Computed values

Ti2HfBa3O9 [Amm2, No. 38], -1.2% strain applied along the [001] axis
functional: r²SCAN
mean atomic volume: 13.5 A^3/atom